Calculated properties

We ran ωB97M-V/SMD//B3LYP-D4 on the first transition state in the aqueous cleavage of the Si-O bond of Si(OH)2-O in the ring Si(OH)2O(SiH2O)2 (a cluster model of strained SiO2) by HF with HCl (3 further explicit waters, etchant at 1 mol/L, its parts already together, associative path; at this point: Si-F forms and H transfer) and found that its Wiberg bond order between the central Si and the leaving O is 0.69, its partial charge on the central Si from IAO population analysis is 1.91 e, its charge of the departing O atom in the intrinsic atomic orbital basis is -1.02 e and its Wiberg bond order (WBO) of the forming silicon–fluorine bond is 0.23. When the intermediate in the aqueous cleavage of the Si-O bond of Si(CH=CH2)(CH3)2-OSiH3 (a cluster model of a silylated oxide or low-k film) by HF2⁻ (3 further explicit waters, etchant at 1 mol/L, associative path; at this point: adduct) is calculated with ωB97M-V/SMD//B3LYP-D4, the Wiberg bond order between the central Si and the leaving O is 0.42, the partial charge on the central Si from IAO population analysis is 1.53 e, the charge of the departing O atom in the intrinsic atomic orbital basis is -0.97 e and the WBI of the newly formed Si–F bond is 0.34.